Simulation summary

According to DFT (PBEsol), NaIn₂GaI₄ [P2/m] (uniaxially strained by +0.75% along [001]) has a volume of 36.3 Å³ per atom.

At the r2SCAN+SOC level, GaAl₃AsSb₃ [P3m1] (uniaxially strained by +1.2% along [0001]) shows a volume of 28.0 Å³ per atom.

According to HSE06 hybrid DFT, Al₅P₃Sb₂ [R3m] has a calculated band gap of 0.79 eV.

According to DFT (PBEsol), TiMoNbIr [F4̄3m] has a lowest optical phonon at the zone centre (negative if imaginary) of 157.6 cm⁻¹, an electron-phonon coupling constant λ of 0.672 and an electrons' mean free path at 300 K of 7.313 nm.

According to PBEsol+DMFT, RbKNaRhH₆ [P3m1] has a largest lasting moment of a d shell in the paramagnet of 0.000 μB and a largest instantaneous moment of a d shell of 1.047 μB.

At the r2SCAN meta-GGA level, In₃PAs₂ [P6₃mc] shows a formation energy of -0.37 eV per atom.

At the HSE06 hybrid DFT level, Sc₂NbGaC [P4/mmm] shows a density of states within about 0.2 eV of the Fermi level of 0.430 states/eV per atom, a shear modulus (Hill average) of 100.2 GPa, a Young's modulus (Hill average) of 241.6 GPa, an elastic constant C11 of 280.9 GPa, an elastic constant C12 of 34.69 GPa and an elastic constant C13 of 62.46 GPa.

According to SevenNet-l3i5 (machine-learned potential), SrFe₂S₄ [I4/m] (with the lattice vectors of BaFe₂S₄) has a lowest optical phonon at the zone centre (negative if imaginary) of -28.69 cm⁻¹.